Simulation summary

thortveitite-type manganous pyrophosphate, ε_biax = +1% in the (100) plane, all other strains zero by DFT-LDA => maximum atom-resolved spin moment 4.374 μB, strain energy 1.846 meV/atom, average in-plane stress (σ_xx + σ_yy)/2 (tensile > 0) 2.930 GPa
NaEu2AlP3 [C2/m] by PBE+U => maximum atom-resolved spin moment 6.730 μB